First-principles data

Q: What does MS-B86bl give for Rb2AgRhCl6 in Fm-3m, no. 225?
A: The mean electron mass is 0.44 m_e.

Q: What does r2SCAN give for Sr2Zr3O8 in C2/m, no. 12?
A: The volume is 15 Å³/atom.

Q: What does HSE06 give for the (001) face of Mg5YAg6 in P2/m, no. 10 (14.2 Å thick film) (remark: doubtful: it includes the strain energy of another functional's geometry)?
A: The surface energy is 0.9 J/m2.

Q: What does r2SCAN+D3(BJ) give for a Ge substitutional on Ga in In5GaTeSe5 in P3m1, no. 156 (1 of 4 replaced)?
A: The lattice constant a is 4.046 Å, the lattice constant c is 25.23 Å, the mean distance from the doped site to its 4 nearest neighbours is 2.634 Å and the change in volume per atom is 0.598 %.

Task: estimate the PBEsol result for the (11-20) face of trigonal K2SiH6 (7.9 Å thick film).
Answer: ionization energy 3.7 eV

Q: What does r2SCAN give for Pt substituting for Pd (site 2 of 2) in D022 TaPd3 in I4/mmm (1 in 27)?
A: The lattice constant a is 3.898 Å, the lattice constant c is 8.002 Å, the mean distance from the doped site to its 12 nearest neighbours is 2.783 Å and the change in volume per atom is 0.090 %.

Q: What does r2SCAN+rVV10 give for SiO2 in P6322?
A: The calculated widest gap near the Fermi level is 6.043 eV and the calculated gap between filled and empty levels is 6.043 eV.
In experiments on SiO2 (quartz, P3121), the band gap is 9.0 eV (approximate).

Task: estimate the HISS result for a neutral vacancy on the C sublattice (next to 1 Mo, 2 Ti and 3 Zr) in Zr2TiMoC4 in C2/m, no. 12 (32 atoms per supercell).
Answer: density of states within about 0.4 eV of the Fermi level 0.213 states/eV per atom

Task: estimate the TASK result for Rh7Pt5 in C2/m.
Answer: density of states within about 0.4 eV of the Fermi level 1.448 states/eV per atom

Task: estimate the HISS result for the (100) face of Cs2TeCl4Br2 in I4/mmm, no. 139 (15.1 Å thick film).
Answer: electron affinity 3.5 eV

Q: What does r2SCAN give for a neutral K interstitial in KBaVF6 in P3m1, no. 156 (27-site supercell, all Δμ = 0 relative to the elemental phases)?
A: The defect formation energy is 1.6 eV.

Task: estimate the PBEsol result for a Bi substitutional on Sb in Y3Cu3Sb4 in I-43d, no. 220 (1 of 16 replaced).
Answer: substitution energy 0.5 eV